DFT results

W2IrRh (No. 123) by PET-OMat-S (machine-learned potential) => shear modulus (Hill average) 163.5 GPa, Young's modulus (Hill average) 416.5 GPa, elastic constant C11 616.2 GPa, elastic constant C12 95.51 GPa, elastic constant C13 207.2 GPa, elastic constant C33 509.1 GPa
YScCr2O8 (No. 119) by PET-OMat-S (machine-learned potential) => shear modulus (Hill average) 48.11 GPa, Young's modulus (Hill average) 128.2 GPa, elastic constant C11 202.0 GPa, elastic constant C12 63.92 GPa, elastic constant C13 88.98 GPa, elastic constant C33 284.0 GPa